DFT results

cubic Mn3Si [Fm-3m], point defect Sb_Mn (next to 8 Mn), 1 of 24 replaced by DFT-PBEsol (remark: doubtful) => cell length a 5.611 Å, average distance from the dopant site to its 8 nearest neighbors 2.482 Å, volumetric strain based on volume per atom 2.476 %
A15 Nb3Sn, point defect Cu_Nb, 1 of 24 replaced by DFT-HSE06 => substitution energy E_sub 0.5 eV
orthorhombic La2ZrO5 [Cmcm], point defect Y_La, 1 of 8 replaced by PET-OMat-S+D3(BJ) (machine-learned potential) => substitution energy E_sub -0.3 eV
Ca2Zn3Ge [Pmc21], (110) surface, 3.8 Å film by DFT (LDA) => E_vac − EF 3.7 eV
orthorhombic HfCoSi [Pnma], point defect Mo_Co, 1 of 8 replaced by optB88-vdW (remark: doubtful: it includes the strain energy of another functional's geometry) => substitution energy E_sub 1.5 eV
trigonal ZrNiCuAl [P-3m1], point defect Zr_Cu (q = 0), supercell of 32 atoms by BEEF-vdW => D(E) averaged from about 0.4 eV below to about 0.4 eV above EF 0.627 states/eV per atom
monoclinic Zr4Ta2C5 (010) [C2/m], 9.7-Å-thick slab by DFT-HSE06 => E_vac − EF 3.1 eV
Ti2TaMo2 [R-3m], (0001) surface, 9.2 Å film by DFT (LDA) => E_vac − EF 3.8 eV
tetragonal BaCa2Ti2H14 [I4/mmm], point defect Vac_Ti (q = 0), 38-atom host supercell, chemical potentials taken from the elemental phases by DFT-PBEsol => energy of formation 5.2 eV
orthorhombic Zr2PdSi2 [Immm] by SevenNet-0 (machine-learned potential) => atomic volume 17 Å^3/atom
Cd2HgTe3 [Pmn21] by DFT-r2SCAN => formation energy per atom -0.4 eV atom⁻¹
orthorhombic Sc3FeC3 [Cmcm], point defect Mo_Fe, 1 of 4 replaced by DFT-r2SCAN => D(E) averaged from about 0.4 eV below to about 0.4 eV above EF 0.434 states/eV per atom, spin polarization near the Fermi level 1.32 %, M_tot per cell 5.208 μB, maximum atom-resolved spin moment 1.593 μB
La3GeN [P4/mbm] by PET-OMat-S (machine-learned potential) => atomic volume 25 Å^3/atom
Mg4SnTe2Se3 [Cm] by vdW-DF2 => theoretical energy band gap 1.8 eV
tetragonal Mg2CdZnO4 (100) [I-42m], 11.8-Å-thick slab by optB86b-vdW => IP 6.2 eV
Cs2AgCuO4 [Amm2], (010) surface, 13.0 Å film by DFT-PBEsol => electron affinity (EA) 3.1 eV